Task: estimate the optB88-vdW result for adsorbed MoCl5 on the clean (001) surface of C54-TiSi2 (coverage 0.64 per nm², reacted: split into MoCl3 (on Si and Ti) and 2 × Cl (on Ti), 2 Mo-Cl bonds opened) (remark: not checked against measurements; the thin slab distorts; the surface is metastable, as it has a lower form; other products may be lower).
Answer: reactive adsorption energy from the gas (negative if exothermic) -7.78 eV

Q: What does HISS give for N on O's site in amorphous In-Ga-Zn oxide (In:Ga:Zn = 1:1:2) (at an O site originally bonded to Ga at 1.90 Å, Zn at 2.08 Å, In at 2.09 Å, Zn at 2.25 Å, Fermi level at the conduction band minimum, against ½N2 and ½O2) (remark: a learned potential made the glass; not checked against measurements, and a related check on crystals missed; one site in one model)?
A: The defect formation energy E^f[X^q] for q = +1 is 6.76 eV and the defect formation energy E^f[X^q] for q = -1 is 2.92 eV.

Task: estimate the transition-state theory on rev-vdW-DF2//r2SCAN+rVV10 result for the reaction Mo(NMe2)4 → Mo(NMe2)3* + NMe2* (with one of the surface's OH2 pulled off it and onto the Mo in the product's settled form; Mo(NMe2)4 = tetrakis(dimethylamido)molybdenum) on amorphous Ta2O5 with 4.7 OH per nm² (1.27 nm² cell, gas at 10 Pa) (remark: this method missed its lab check on sticking probabilities; an upper limit; crowded by its periodic images; from a constrained structure, not a true saddle; one patch of a glass that a learned potential made; the product can fall back, so it assumes a further step that takes 1 s; the slab has a lower form; with estimated vibrations).
Answer: log10 of the net rate per site in s⁻¹ at 150 °C, for this reaction in the absence of competing ones -1.3, log10 of the net rate per site in s⁻¹ at 250 °C, for this reaction in the absence of competing ones -3.9, log10 of the net rate per site in s⁻¹ at 350 °C, for this reaction in the absence of competing ones -5.7 and log10 of the net rate per site in s⁻¹ at 450 °C, for this reaction in the absence of competing ones -7.0

Task: estimate the DD-RSH-CAM result for an interstitial B atom in AlN.
Answer: distance between B and its nearest neighbor N in the -3 charge state 1.57 Å

Q: What does r2SCAN+rVV10 give for the reaction O-H* + HfCl4 → O-HfCl3* + HCl (first ligand exchange) on α-cristobalite SiO2(101) with 2.4 OSiMe3 and 2.4 OH per nm² (1.63 nm² slab cell)?
A: The TS distance between the H and Cl atoms that become bonded is 1.41 Å, the TS distance between the Hf and O atoms that become bonded is 2.05 Å, the transition-state interatomic distance of the O–H bond broken in the reaction is 1.46 Å, the transition-state interatomic distance of the Hf–Cl bond broken in the reaction is 2.64 Å and the lower-bound estimate of the transition structure's imaginary frequency is 429 cm⁻¹.

Q: What does RPBE give for copper at the [1-10] tilt Σ3 (112) symmetric coincidence-site-lattice grain boundary in BCC Mo (1 solute atom per 0.73 nm²) (remark: only its sign in r2SCAN was checked against measurements)?
A: The Δ(2γ_int) per solute atom in the Rice-Wang model, solute at its most stable site on either fracture surface (negative = embrittling) is -0.91 eV.

Q: What does r2SCAN+rVV10 give for the reaction Ru(EtCp)2 → C14H17Ru* + H* (by C-H scission; Ru(EtCp)2 = bis(ethylcyclopentadienyl)ruthenium) at a full inhibitor layer of pentanenitrile (bound by BuCN → C5H8N* + ½ H2; 2.5 per nm²) on Ru (0001), bare (lateral cell area: 1.57 nm²) (remark: not checked against measurements)?
A: The reaction energy from the separated reactants to the adsorbed products is -0.37 eV.

Q: What does rev-vdW-DF2 give for SiI3CH3(ads) on Si-terminated MoSi2(112), tetragonal phase (remark: this method missed its lab check)?
A: The E_ads (negative if bound) is -0.78 eV and the ΔE_form (ref. CH4(g), SiH4(g), HI(g), H2(g)) is -2.74 eV.